Crystal, System, Functional, Remark, Mean reaction energy of the molecules added between 0.8 and 1.7 per nm² [eV], Mean reaction energy of the molecules added between 1.7 and 2.5 per nm² [eV]
amorphous HfO₂ with 6.7 OH/nm², "inhibitor layer of pyridine (bound by pyridine → pyridine*), surface cell area 1.19 nm²", rev-vdW-DF2//r2SCAN+rVV10, r2SCAN+rVV10 missed its lab check on layers' densities and losses; one more molecule would fit; one patch of a glass that a learned potential made; this layer may not form, -0.76, -0.54